Simulation summary

4H-silicon carbide, B-on-C substitution next to a Ga-on-Si substitution, 4H polytype, charge -1, spin 1/2, on the hexagonal site of Si and the quasi-cubic site of C, about Cs symmetry, nucleus: Si with 3 C at 1.89 to 1.90 Å and 1 B at 1.91 Å, 1.91 Å from the atom with the most spin, mean of 2 alike
functional: PBEsol on HSE06 geometries
net spin on the atom (in its Voronoi cell): 0.021 electrons

m-hafnia, Ca-on-Hf substitution next to a Ta-on-Hf substitution, charge 0, spin 1/2, about C1 symmetry, nucleus: Ta with 7 O at 1.87 to 2.24 Å, part of the defect, 3.85 Å from the atom with the most spin
functional: DD-PBE0 on HSE06 geometries
remark: this charge is never the stable one
net spin on the atom (in its Voronoi cell): 0.000 electrons